Calculated properties

Task: estimate the LDA result for CsRbMgSe2 (cesium rubidium magnesium selenide) (P-4m2).
Answer: bulk modulus 28 GPa

Q: What does HSEsol give for BiSbO4 (P-1) (at 5 GPa)?
A: The computed smallest direct gap is 3.406 eV.

Task: estimate the vdW-DF-cx result for antifluorite Mg2Sn.
Answer: lowest optical phonon at the zone centre (negative if imaginary) 182.2 cm⁻¹

Task: estimate the vdW-DF2 result for BaSrHfNbO6 (Pmmm).
Answer: volume 14.9 Å³/atom